Simulation summary

compound  space group  method  result
MgTiPd₂Al₂  P3̄m1  DFT-r2SCAN  Ti 3d PDOS at E_F (states/eV/Ti atom) 1.81; Pd 4d PDOS at E_F (states/eV/Pd atom) 0.25; Al 3p PDOS at E_F (states/eV/Al atom) 0.40
MgPd6Au5  Cmmm  DFT-r2SCAN  Pd 4d PDOS at E_F (states/eV/Pd atom) 0.26; Au 5d PDOS at E_F (states/eV/Au atom) 0.14
AgZn₆Ga  Amm2  DFT-r2SCAN  Ag 4d PDOS at E_F (states/eV/Ag atom) 0.049; Zn 3d PDOS at E_F (states/eV/Zn atom) 0.009; Ga 4s PDOS at E_F (states/eV/Ga atom) 0.081; Ga 4p PDOS at E_F (states/eV/Ga atom) 0.39
LaSc2Pd4Zn  R-3m  DFT-r2SCAN  La 5d PDOS at E_F (states/eV/La atom) 0.98; La 4f PDOS at E_F (states/eV/La atom) 0.070; Sc 3d PDOS at E_F (states/eV/Sc atom) 1.02; Pd 4d PDOS at E_F (states/eV/Pd atom) 0.10; Zn 3d PDOS at E_F (states/eV/Zn atom) 0.012
La₆P₅Te  C2/m  r2SCAN+rVV10  La 5d PDOS at E_F (states/eV/La atom) 0.31; La 4f PDOS at E_F (states/eV/La atom) 0.035; P 3p PDOS at E_F (states/eV/P atom) 0.053; Te 5s PDOS at E_F (states/eV/Te atom) 0.001; Te 5p PDOS at E_F (states/eV/Te atom) 0.042
Nb₃Zn₂N  P4₁32  DFT-r2SCAN  Nb 4d PDOS at E_F (states/eV/Nb atom) 0.33; Zn 3d PDOS at E_F (states/eV/Zn atom) 0.011; N 2p PDOS at E_F (states/eV/N atom) 0.042
Ti₂MoRu  P4/mmm  DFT-r2SCAN  Ti 3d PDOS at E_F (states/eV/Ti atom) 0.59; Mo 4d PDOS at E_F (states/eV/Mo atom) 0.87; Ru 4d PDOS at E_F (states/eV/Ru atom) 0.30
Zr₈C₄O  P4̄m2  DFT-r2SCAN  Zr 4d PDOS at E_F (states/eV/Zr atom) 0.59; C 2p PDOS at E_F (states/eV/C atom) 0.11; O 2p PDOS at E_F (states/eV/O atom) 0.085
InNb₄O₅F  P4/mmm  DFT-r2SCAN  In 5s PDOS at E_F (states/eV/In atom) 0.002; In 5p PDOS at E_F (states/eV/In atom) 0.014; Nb 4d PDOS at E_F (states/eV/Nb atom) 0.43; O 2p PDOS at E_F (states/eV/O atom) 0.025; F 2p PDOS at E_F (states/eV/F atom) 0.029
La₂MgIr₃Ge₄  P4̄m2  DFT-r2SCAN  La 5d PDOS at E_F (states/eV/La atom) 0.62; La 4f PDOS at E_F (states/eV/La atom) 0.091; Ir 5d PDOS at E_F (states/eV/Ir atom) 0.66; Ge 4s PDOS at E_F (states/eV/Ge atom) 0.026; Ge 4p PDOS at E_F (states/eV/Ge atom) 0.41
Y₂PtAu  Amm2  DFT-r2SCAN  Y 4d PDOS at E_F (states/eV/Y atom) 0.74; Pt 5d PDOS at E_F (states/eV/Pt atom) 0.093; Au 5d PDOS at E_F (states/eV/Au atom) 0.043
NiPdBi₂  P3̄m1  DFT-r2SCAN  Ni 3d PDOS at E_F (states/eV/Ni atom) 0.71; Pd 4d PDOS at E_F (states/eV/Pd atom) 0.35; Bi 6s PDOS at E_F (states/eV/Bi atom) 0.066; Bi 6p PDOS at E_F (states/eV/Bi atom) 0.47
Zr5Bi2  C2/c  DFT-r2SCAN  Zr 4d PDOS at E_F (states/eV/Zr atom) 1.08; Bi 6s PDOS at E_F (states/eV/Bi atom) 0.026; Bi 6p PDOS at E_F (states/eV/Bi atom) 0.14
barium zirconium selenide  C222₁  r2SCAN+rVV10  Ba 5d PDOS at E_F (states/eV/Ba atom) 0.002; Zr 4d PDOS at E_F (states/eV/Zr atom) 0.027; Se 4p PDOS at E_F (states/eV/Se atom) 0.028
Mg₅Pt₆In  Immm  DFT-r2SCAN  Pt 5d PDOS at E_F (states/eV/Pt atom) 0.11; In 5s PDOS at E_F (states/eV/In atom) 0.069; In 5p PDOS at E_F (states/eV/In atom) 0.34
PtCu₂Zn  I4̄m2  DFT-r2SCAN  Pt 5d PDOS at E_F (states/eV/Pt atom) 0.19; Cu 3d PDOS at E_F (states/eV/Cu atom) 0.089; Zn 3d PDOS at E_F (states/eV/Zn atom) 0.008
Zn₅In  C2/m  DFT-r2SCAN  Zn 3d PDOS at E_F (states/eV/Zn atom) 0.007; In 5s PDOS at E_F (states/eV/In atom) 0.080; In 5p PDOS at E_F (states/eV/In atom) 0.34
Y₂RhAu  P4/mmm  DFT-r2SCAN  Y 4d PDOS at E_F (states/eV/Y atom) 0.54; Rh 4d PDOS at E_F (states/eV/Rh atom) 0.47; Au 5d PDOS at E_F (states/eV/Au atom) 0.093
Y₂InSe  R3̄m  r2SCAN+rVV10  Y 4d PDOS at E_F (states/eV/Y atom) 0.64; In 5s PDOS at E_F (states/eV/In atom) 0.008; In 5p PDOS at E_F (states/eV/In atom) 0.29; Se 4p PDOS at E_F (states/eV/Se atom) 0.036
Mg₃Pt  P6₃/mmc  DFT-r2SCAN  Pt 5d PDOS at E_F (states/eV/Pt atom) 0.16
Ca₃Cu₄Zn₂  C2/m  DFT-r2SCAN  Ca 3d PDOS at E_F (states/eV/Ca atom) 0.52; Cu 3d PDOS at E_F (states/eV/Cu atom) 0.074; Zn 3d PDOS at E_F (states/eV/Zn atom) 0.008
Sc6Ni18Ge11  Immm  DFT-r2SCAN  Sc 3d PDOS at E_F (states/eV/Sc atom) 0.46; Ni 3d PDOS at E_F (states/eV/Ni atom) 0.47; Ge 4s PDOS at E_F (states/eV/Ge atom) 0.020; Ge 4p PDOS at E_F (states/eV/Ge atom) 0.28
ZnGa₅Al₆  C2/m  DFT-r2SCAN  Zn 3d PDOS at E_F (states/eV/Zn atom) 0.016; Ga 4s PDOS at E_F (states/eV/Ga atom) 0.12; Ga 4p PDOS at E_F (states/eV/Ga atom) 0.23; Al 3p PDOS at E_F (states/eV/Al atom) 0.22
Mg₇Ag  Fm3̄m  DFT-r2SCAN  Ag 4d PDOS at E_F (states/eV/Ag atom) 0.040
TbZn₃  Pnma  DFT-r2SCAN  Tb 5d PDOS at E_F (states/eV/Tb atom) 1.00; Zn 3d PDOS at E_F (states/eV/Zn atom) 0.010
ScHf₂TiP₄  P2/m  DFT-r2SCAN  Sc 3d PDOS at E_F (states/eV/Sc atom) 0.31; Hf 5d PDOS at E_F (states/eV/Hf atom) 0.43; Ti 3d PDOS at E_F (states/eV/Ti atom) 1.16; P 3p PDOS at E_F (states/eV/P atom) 0.093
Sc₂Ru₅InSi₂  P4/mbm  DFT-r2SCAN  Sc 3d PDOS at E_F (states/eV/Sc atom) 0.31; Ru 4d PDOS at E_F (states/eV/Ru atom) 0.93; In 5s PDOS at E_F (states/eV/In atom) 0.014; In 5p PDOS at E_F (states/eV/In atom) 0.19; Si 3p PDOS at E_F (states/eV/Si atom) 0.11
SrAuCd  Pnma  DFT-r2SCAN  Sr 4d PDOS at E_F (states/eV/Sr atom) 0.66; Au 5d PDOS at E_F (states/eV/Au atom) 0.046; Cd 4d PDOS at E_F (states/eV/Cd atom) 0.005
Zr₄MoNi  F4̄3m  DFT-r2SCAN  Zr 4d PDOS at E_F (states/eV/Zr atom) 0.72; Mo 4d PDOS at E_F (states/eV/Mo atom) 0.83; Ni 3d PDOS at E_F (states/eV/Ni atom) 0.23
MgRh4Se8  F-43m  DFT-r2SCAN  Rh 4d PDOS at E_F (states/eV/Rh atom) 1.03; Se 4p PDOS at E_F (states/eV/Se atom) 1.14
Cr₄MnAl  P4/mmm  DFT-r2SCAN  Cr 3d PDOS at E_F (states/eV/Cr atom) 0.45; Mn 3d PDOS at E_F (states/eV/Mn atom) 0.36; Al 3p PDOS at E_F (states/eV/Al atom) 0.070
BaNi  Cmcm  DFT-r2SCAN  Ba 5d PDOS at E_F (states/eV/Ba atom) 0.35; Ni 3d PDOS at E_F (states/eV/Ni atom) 0.43